Crystal	System	Functional	Remark	Initial-state ΔEB(N 1s) w.r.t. perfect crystal (avg. of 2 atoms at r = 2.2 Å from defect center, lower-valued of 2 site types at this r) [eV]	N 1s BE shift vs. defect-free bulk in the initial-state approximation (single atom 2.2 Å from the defect centre, higher-valued of 2 environments at this distance) [eV]	N 1s XPS binding energy shift from the pristine host (initial-state approximation, one atom 2.7 Å away from the defect center) [eV]	Initial-state N 1s core-level binding-energy shift relative to the perfect crystal, averaged over 2 atoms 3.0 Å from the defect center [eV]	Initial-state N 1s core-level binding-energy shift relative to the perfect crystal, averaged over 2 atoms 3.1 Å from the defect center [eV]	Initial-state N 1s core-level binding-energy shift relative to the perfect crystal, averaged over 2 atoms 3.4 Å from the defect center [eV]
beta-silicon nitride	Si-site Al complexed with a N vacancy, 0 charge state, on the 3-fold coordinated N site (N–Si = 1.73 Å)	r2SCAN meta-GGA	such values missed their lab check	-0.69	-0.52	0.40	0.15	0.24	0.24